Computed values

| formula | space group | functional | cell volume per atom [Å³ per atom] |
|---|---|---|---|
| Ba3STe2 | I4/mmm | SCAN+rVV10 | 39.9 |
| V2Ni | Fmmm | HSEsol | 11.7 |
| Ag2Y | I4/mmm | HSE06 | 21.6 |
| AuGe2 | C2/c | r2SCAN | 18.6 |